- Si(100)-(2×1) passivated with one Cl per dimer atom (two per dimer), etch step (*Si)2(*SiCl)SiCl → the surface without it + SiCl2(g) (SiCl2 leaving, with its neighbour's Cl), 1.18 nm² supercell: RPBE//r2SCAN+rVV10 (remark: not checked against measurements) reaction energy to the separated products, at the best site found 4.01 eV
- clean C54 TiSi2(001) surface, Al atom (in AlCl3; bonded to 3 Cl, and to 2 Si and 2 Ti of the surface) of reacted AlCl3 (inserted into a surface bond), surface coverage 0.64 nm⁻²: RPBE ΔSCF on r2SCAN+rVV10 geometries (remark: its lab check passed, but had no case like this; the thin slab distorts; the surface is metastable, as it has a lower form; its calibration, in a metal, may not carry over; other products may be lower) Al 2p3/2 BE (vs. EF, one-point calibration to experiment) 74.36 eV
- amorphous In-Ga oxide (In:Ga = 1:2), O atom (bonded to 3 Ga; 2.50 Å from the defect) at an O vacancy holding two H (charge 0; as two H on metals; the missing O was bonded to 4 Ga; nearest metals Ga at 1.6 Å, Ga at 2.1 Å, Ga at 2.3 Å, Ga at 2.3 Å and Ga at 3.2 Å): LAK on r2SCAN geometries (remark: such values missed their lab check; a learned potential made the glass) ¹⁷O C_Q 5.62 MHz
- amorphous gallium-zinc oxide (2:1 Ga:Zn), O atom (bonded to 3 Ga; 3.27 Å from the defect) at an O vacancy holding two H (charge +2; as one H on metal and a hydroxyl; the missing O was bonded to 3 Ga; nearest metals Ga at 1.6 Å, Ga at 2.0 Å, Ga at 2.3 Å, Zn at 3.1 Å and Ga at 3.2 Å): r2SCAN (remark: not checked against measurements; a learned potential made the glass; without the cell's charged background, about 0.2 eV higher per unit of positive charge; with the core hole its sign may differ) initial-state oxygen 1s core-electron binding energy minus its mean value in the film without defects 0.73 eV, initial-state O 1s core-level shift (CLS) from the same atom's binding energy in the pristine structure 0.15 eV
- neutral Cd atom interacting with a neutral Hf atom in vacuum, zero of energy at infinitely separated atoms, lowest electronic state obtained: scalar-relativistic LDA (remark: not checked against measurements; lacks spin-orbit coupling, which matters here) interaction energy ΔE_int at 1.8 Å 8.877 eV, interaction energy ΔE_int at 2 Å 3.553 eV, interaction energy ΔE_int at 2.2 Å 1.011 eV, interaction energy ΔE_int at 2.4 Å -0.156 eV, interaction energy ΔE_int at 2.6 Å -0.626 eV, interaction energy ΔE_int at 2.8 Å -0.749 eV
- NH2 adsorbed on NH-precovered Rh(111) with 7.9 NH per nm², supercell area of 1.01 nm²: r2SCAN+rVV10//rev-vdW-DF2 (remark: the same calculation in rev-vdW-DF2 missed its lab check on clean surfaces; the layer rearranges into a higher form than its reference, and a lower one may exist; the slab's lower magnetic state isn't used) reaction energy of formation from gaseous NH3 and gaseous H2 0.42 eV, change in adsorption energy relative to the clean surface (positive = weaker binding) 0.99 eV
- amorphous Ta2O5 surface bearing 4.7 OH groups per nm², reaction [C6H5N]H* + Ru(EtCp)2 → [C6H5N]Ru(EtCp)* + EtCpH (Ru(EtCp)2 = bis(ethylcyclopentadienyl)ruthenium) at a full inhibitor layer of aniline (bound by aniline + OH* → C6H6N* + H2O; 3.9 per nm²), surface cell area 1.27 nm²: r2SCAN+rVV10 (remark: a spectator ligand has slipped on or left its metal; an unconfirmed saddle; one patch of a glass that a learned potential made; the slab has a lower form) QTAIM charge of the reacting N atom at the transition state -1.28 e, QTAIM charge of the reacting H atom at the transition state 0.12 e, QTAIM charge of the reacting Ru atom at the transition state 0.76 e, QTAIM charge of the reacting C atom at the transition state -0.10 e
- Ta(N(CH3)2)N adsorbed on N-terminated ε-TaN(10-11): r2SCAN+rVV10//rev-vdW-DF2 (remark: the same calculation in rev-vdW-DF2 missed its lab check) formation energy ΔEf with respect to solid tantalum and gaseous CH4, NH3 and H2 -0.39 eV
- the gas-phase ion-pair formation e⁻ + BMe(OH)2 → BMe(OH)⁺ + OH⁻ + e⁻: B2GP-PLYP-D3(BJ)//ωB97X-D3(BJ) (remark: not checked against measurements) minimum energy thermochemically required for the reaction at 0 K 10.66 eV
- neutral Fe atom interacting with a neutral Bi atom in vacuum, zero of energy at infinitely separated atoms, lowest electronic state obtained: scalar-relativistic CCSD(T) (remark: not checked against measurements) interaction energy ΔE_int at 0.8 Å 489.9 eV, interaction energy ΔE_int at 0.9 Å 307.4 eV
- gas-phase reaction WF6 + CH3OH → W(CH3O)F5 + HF: ωB97X-D3(BJ) activation entropy at 298 K and 1 bar relative to the separated reactants on the singlet surface -149.3 J/(mol K), ΔE_ZPE (singlet TS minus separated reactants) -0.4 kJ/mol
- Os2B3 (P63/mmc), crystal structure from r2SCAN: PBEsol average Fermi velocity 7.16 ×10⁵ m/s
- Mo 3-atom cluster on α-cristobalite SiO2(101) with 4.9 Cl per square nanometre, before reaction with the surface: rev-vdW-DF2 (remark: the same calculation in r2SCAN+rVV10 missed its lab check; rests on an intact structure that is metastable against reacting with the surface; the flat form isn't level) energy of the heaped or upright form less the flat-lying form -0.12 eV
- clean CoSi2(111) surface with Si–Co–Si trilayer termination, C atom (bonded to 3 H and Al; one of 2 alike) of intact adsorbed AlMe2(OiPr), surface coverage 0.91 nm⁻²: PBEsol ΔSCF on r2SCAN+rVV10 geometries (remark: its lab check passed, but had no case like this; at best metastable, as a reacted form is lower) C 1s BE (vs. EF, one-point calibration to experiment) 282.81 eV
- underdense amorphous InGaZnO4 of density 5.24 g/cm³, In atom (bonded to 5 O; 3.88 Å from the defect) at an O vacancy holding one H (charge +1; as H on metal; the missing O was bonded to 1 In, 1 Ga and 1 Zn; nearest metals Zn at 1.9 Å, In at 2.2 Å, Zn at 2.7 Å, Ga at 2.9 Å and In at 3.2 Å): r2SCAN (remark: such values missed their lab check, which had only other elements; a learned potential made the glass) C_Q (e²qQ/h) of ¹¹⁵In 353 MHz, EFG asymmetry parameter η 0.48
- a-HfSiO4, reaction Hf-O + NH3 → Hf-NH2 + H-O of one molecule with one Hf-O bond, at a typical 2.16 Å bond making Hf–O–Hf angles of 90° and 147°, target Hf bonded to 7 O, leaving O to 3 Hf: r2SCAN+rVV10 (remark: a learned potential made the glass; other bonds change too; the attacked bond doesn't fully break) zero-point energy correction to the transition-state energy relative to the free gas and the empty glass 0.08 eV, ΔE_ZPE for the reaction (starting from the free gas and the empty glass) 0.14 eV